We ran r2SCAN on Al2CdS2Se2 (C2) and found that its hole effective mass mh* at 6° from [100] is 0.93 m_0, its hole effective mass along the b axis is 3.8 m_0 and its hole eff. mass (6° from ab-plane normal) is 4.5 m_0.
We ran r2SCAN+rVV10 on C13H18F3NO4 (P2_1) and found that its hole effective mass along the b axis is 5.2 m_0.
We ran r2SCAN on O3SeZn (Pnma) and found that its hole effective mass along the b axis is 1.9 m_0, its effective hole mass along the crystallographic c axis is 3.1 m_0 and its m*h,a is 3.8 m_0.
When CuLaTe2 (P2_1/c) is calculated with r2SCAN+rVV10, the mh* at 10° from [10−1] is 0.59 m_0, the hole effective mass along the b axis is 0.65 m_0 and the mh* at 2° from [101] is 0.84 m_0.
When AgS2SeSrY (Cmcm) is calculated with r2SCAN, the m*h,a is 0.71 m_0, the effective hole mass along the crystallographic c axis is 0.74 m_0 and the hole effective mass along the b axis is 4.3 m_0.
We ran r2SCAN on CuF5Sr (C2/c) and found that its hole effective mass along the b axis is 4.5 m_0 and its hole effective mass along a* is 14 m_0.
We ran r2SCAN+U+rVV10 on CrSn3Br2Cl6 (C2/m) and found that its hole effective mass along the b axis is 0.87 m_0 and its effective hole mass along the crystallographic c axis is 1.4 m_0.
When BiOSbSr4 (Cmcm) is calculated with r2SCAN+rVV10, the m*h,a is 0.34 m_0, the effective hole mass along the crystallographic c axis is 0.34 m_0 and the hole effective mass along the b axis is 1.5 m_0.
When C14H14ClNO5 (P21) is calculated with r2SCAN+rVV10, the hole effective mass along the b axis is 1.4 m_0.
When Nb4Rh5Bi5 (I-4) is calculated with r2SCAN, the mh* (ab plane) is 2.8 m_0 and the effective hole mass along the crystallographic c axis is 0.72 m_0.
When K2MgHf2Se6 (C2/m) is calculated with r2SCAN+rVV10, the hole effective mass along the b axis is 0.41 m_0, the m*h,a is 0.45 m_0 and the hole effective mass mh* normal to the (001) plane is 12 m_0.
We ran r2SCAN on Cl6NY3 (P-1) and found that its mh* at 10° from [1−10] is 3.1 m_0, its mh* at 6° from [111] is 9.6 m_0 and its mh* at 11° from [11−1] is 12 m_0.
We ran r2SCAN+rVV10 on C26H22N4O4 (P-1) and found that its mh* at 21° from [1−10] is 0.35 m_0 and its mh* at 27° from [110] is 2.0 m_0.
We ran r2SCAN+U on MnNbO6Zn2 (P1) and found that its hole effective mass at 11° from the normal to the ac plane is 0.94 m_0, its mh* at 16° from [11−1] is 3.7 m_0 and its mh* at 16° from [101] is 5.5 m_0.
When Ba2HfS4 (I4/mmm) is calculated with r2SCAN+rVV10, the mh* (ab plane) is 1.7 m_0 and the effective hole mass along the crystallographic c axis is 0.56 m_0.
When CrVO4-type InO4P (Cmcm) is calculated with r2SCAN, the m*h,a is 1.1 m_0, the effective hole mass along the crystallographic c axis is 2.0 m_0 and the hole effective mass along the b axis is 2.5 m_0.
When Be2GeSiP4 (I-4) is calculated with r2SCAN, the mh* (ab plane) is 0.39 m_0 and the effective hole mass along the crystallographic c axis is 0.42 m_0.
We ran r2SCAN on F5KSb (Cm) and found that its hole effective mass along the b axis is 6.9 m_0 and its m*h,a is 7.2 m_0.
We ran r2SCAN+rVV10 on Cl5K2RbZn (I4/mcm) and found that its mh* (ab plane) is 6.0 m_0 and its effective hole mass along the crystallographic c axis is 3.2 m_0.
We ran r2SCAN+rVV10 on PtGe2Te2S2 (C2/m) and found that its mh* at 3° from [101] is 0.22 m_0, its hole effective mass along the b axis is 1.2 m_0 and its mh* at 13° from [10−1] is 2.0 m_0.
When Br2Cl4Cs2W (I4/mmm) is calculated with r2SCAN+U+rVV10, the mh* (ab plane) is 4.7 m_0 and the effective hole mass along the crystallographic c axis is 18 m_0.
When O3PbRb2 (Pnma) is calculated with r2SCAN, the m*h,a is 4.5 m_0, the hole effective mass along the b axis is 20 m_0 and the effective hole mass along the crystallographic c axis is 42 m_0.
When KLiZrO3 (Cmcm) is calculated with r2SCAN, the m*h,a is 2.1 m_0, the hole effective mass along the b axis is 5.0 m_0 and the effective hole mass along the crystallographic c axis is 14 m_0.
We ran r2SCAN+U on Cs2Ni(NO3)4 (P-1) and found that its mh at 11° to the (100) plane normal is 31 m_0.